First-principles data

r2SCAN+rVV10 gives a (110)-oriented surface of Bi4Pt3La3 in #220 (LaPt termination above Bi) a work function of 3.7 eV.
r2SCAN predicts that the (10-10) surface of Nb7Ru6B8 in P6/m (ending in Ru over NbRu) has a work function of 4.2 eV.
r2SCAN predicts that a (10-10)-oriented surface of AlTi3C2 MAX phase (TiAl termination above TiC) has a work function of 4.0 eV.